DFT results

Compound, Case, Method, Remark, O 1s XPS binding energy shift (initial-state approximation) referenced to the mean of all O sites in the defect-free film [eV], "O 1s binding energy shift in the initial-state approximation, relative to the same atom without the defect [eV]"
melt-quenched amorphous InGaZnO4 (quench rate 3 K/ps), "O atom (of a hydroxyl; neighbours Zn at 2.13 Å (which has 5 O), In at 2.21 Å (5 O), In at 2.49 Å (6 O); H at 0.970 Å; 0.97 Å from the defect) at interstitial H (charge +1; as a hydroxyl; nearest metals Zn at 2.4 Å, Zn at 2.5 Å, In at 2.6 Å, In at 2.8 Å and Ga at 3.3 Å)", r2SCAN, "not checked against measurements; a learned potential made the glass; without the cell's charged background, about 0.2 eV higher per unit of positive charge; with the core hole its sign may differ", 1.04, 1.46